{"formula": "CaAu₃Sn", "sg": "P4/nmm", "xc": "r2SCAN", "resistivity times mean free path along worst axis [×10⁻¹⁶ Ω m²]": 19.8}
{"formula": "NiRe₂O₈·4H₂O", "sg": "P1̄", "xc": "r²SCAN+U+rVV10", "elastic constant (C44) [GPa]": 17.5, "elastic constant (C55) [GPa]": 13.1, "elastic constant (C66) [GPa]": 21.7, "elastic constant (C14) [GPa]": -2.5, "elastic constant (C15) [GPa]": 2.1, "elastic constant (C16) [GPa]": -8.6}
{"formula": "Rb2MnSe2", "sg": "Ibam", "xc": "r²SCAN+rVV10", "electrons per atom (filled shells, Rb 4p)": 6.0, "band centre from the valence band top (filled shells, Rb 4p) [eV]": -10.97, "electrons per atom (filled shells, Mn 3d)": 5.4, "band centre from the valence band top (filled shells, Mn 3d) [eV]": -2.24, "electrons per atom (filled shells, Se 4p)": 5.2, "band centre from the valence band top (filled shells, Se 4p) [eV]": -1.66}
{"formula": "La₂PdPt₃P₄", "sg": "P4̄m2", "xc": "r2SCAN", "absorption of a small sphere in water (400 to 700 nm) [μm²/μm³]": 15, "absorption of a small sphere in water (700 to 1350 nm) [μm²/μm³]": 7.6}